Crystal & System & Method & Result \\
\hline
gaseous Ti(NCO)(OMe)3 & - & PBE0-D3(BJ) & Ti-N bond distance, center to ligand 1.926 Å; Ti-O bond distance, center to ligand 1.771 Å; IAO net atomic charge on the central titanium atom 1.49 e; Bader charge of the central Ti atom 2.32 e \\
gaseous Ti(NMe2)2(OH) & name: bis(dimethylamido)(hydroxo)titanium & ωB97X-D3(BJ) & Ti–N interatomic distance (central atom to ligand) 1.903 Å; distance between Ti and O 1.826 Å; angle N-Ti-N 121 degrees; smallest N–Ti–O bond angle 116 degrees; largest nitrogen–titanium–oxygen bond angle 122 degrees \\
gaseous Ti(NH2)4⁻ & doublet, anion of: tetraamidotitanium & ωB97X-D3(BJ) & Ti–N interatomic distance (central atom to ligand) 2.003 Å; smallest ∠(N–Ti–N) 106 degrees; widest angle at titanium between two Ti–N bonds 117 degrees \\
intermediate in the aqueous cleavage of the Ti-N bond of Ti(OOH)(OH)2-NHTi(OH)3 (a cluster model of titanium nitride in peroxide) by HCl & 3 further explicit waters, etchant at 1 mol/L, its parts already together, a path on which the metal first binds the new group; at this point: with the bond whole and a new group other than water on the metal & B3LYP-D4/C-PCM & Ti–N distance to the leaving group 2.129 Å; Ti–Cl distance to the incoming group 2.385 Å; ∠(new bond, bond to LG) 89 degrees \\